Task: estimate the SG4 result for Ag substituting for Pd (site 2 of 3) in Mg2Pd3Sn2 [R3m] (1 in 12).
Answer: electronic DOS in a window of about ±0.4 eV centered on the Fermi energy 0.380 states/eV per atom

Q: What does PBEsol give for substitutional La on the Y site (next to 3 P and 3 Te) in rhombohedral Y8P3Te4Se [#166] (1/16 substitution)?
A: The electronic DOS in a window of about ±0.4 eV centered on the Fermi energy is 0.368 states/eV per atom.

Q: What does HSE12 give for substitutional Ni on the Al site (site 3 of 3) in orthorhombic FeAl6 [#63] (1/24 substitution)?
A: The electronic DOS in a window of about ±0.4 eV centered on the Fermi energy is 0.199 states/eV per atom.

Q: What does PBEsol give for a neutral Se vacancy in UOSe [P4/nmm] (24-atom cell) (remark: doubtful)?
A: The electronic DOS in a window of about ±0.4 eV centered on the Fermi energy is 1.799 states/eV per atom and the spin polarization near EF is 92.68 %.

Q: What does optB88-vdW give for substitutional Mn on the Cu site in L10 AuCu [#123] (1/16 substitution)?
A: The electronic DOS in a window of about ±0.4 eV centered on the Fermi energy is 0.308 states/eV per atom, the spin polarization near EF is -9.47 %, the total spin moment per cell is 4.177 Bohr magnetons and the largest on-site spin moment is 3.808 Bohr magnetons.

Q: What does HSE06+D3(BJ) give for substitutional As on the Se site (site 4 of 4) in hexagonal VMo2NbSe8 [#187] (1/24 substitution) (remark: doubtful: the cells may be in different spin or electronic states, so their differences needn't come from the stated change)?
A: The electronic DOS in a window of about ±0.4 eV centered on the Fermi energy is 0.155 states/eV per atom, the spin polarization near EF is 20.44 % and the total spin moment per cell is 5.333 Bohr magnetons.

Task: estimate the HSE06 result for substitutional Si on the P site in NiAs-type aluminum phosphide [#194] (4.17% Si doping).
Answer: electronic DOS in a window of about ±0.4 eV centered on the Fermi energy 0.117 states/eV per atom

Task: estimate the HSE06 result for a neutral vacant In site (site 1 of 3) in monoclinic Pd6CuIn5 [#12] (24-atom simulation cell).
Answer: electronic DOS in a window of about ±0.4 eV centered on the Fermi energy 0.293 states/eV per atom

Task: estimate the r2SCAN result for a neutral vacant Pd site in cubic TaPdCu4 [#216] (24-atom simulation cell).
Answer: electronic DOS in a window of about ±0.4 eV centered on the Fermi energy 0.479 states/eV per atom

Task: estimate the HSE06 result for a neutral vacant Fe site in tetragonal ZrFe4P2 [#136] (28-atom simulation cell).
Answer: electronic DOS in a window of about ±0.4 eV centered on the Fermi energy 0.344 states/eV per atom, spin polarization near EF -28.61 %, total spin moment per cell 39.93 Bohr magnetons and largest on-site spin moment 2.963 Bohr magnetons

Q: What does r2SCAN give for Sn substituting for Zn in Ti4AuZnC2 [P-6m2] (1 in 4)?
A: The electronic DOS in a window of about ±0.4 eV centered on the Fermi energy is 0.589 states/eV per atom.

Task: estimate the HSE06 result for monoclinic Ge3Si7C2 [#8].
Answer: electronic DOS in a window of about ±0.4 eV centered on the Fermi energy 0.023 states/eV per atom

Task: estimate the HSE06 result for tetragonal La3Ga4Cl [#140].
Answer: electronic DOS in a window of about ±0.4 eV centered on the Fermi energy 0.279 states/eV per atom

Task: estimate the PBEsol result for substitutional Al on the Mg site (13-fold site) in hexagonal Mg6CoSn2 [#189] (1/18 substitution).
Answer: electronic DOS in a window of about ±0.4 eV centered on the Fermi energy 0.475 states/eV per atom

Q: What does rev-vdW-DF2 give for tetragonal Fe6CoPd3Ni2 [#99]?
A: The electronic DOS in a window of about ±0.4 eV centered on the Fermi energy is 0.896 states/eV per atom, the spin polarization near EF is -55.10 % and the largest on-site spin moment is 2.814 Bohr magnetons.

Q: What does r2SCAN+SOC give for substitutional F on the N site (next to 3 Hf and 3 Zr) in rhombohedral Hf3Zr5N8 [#166] (1/16 substitution)?
A: The electronic DOS in a window of about ±0.4 eV centered on the Fermi energy is 0.314 states/eV per atom.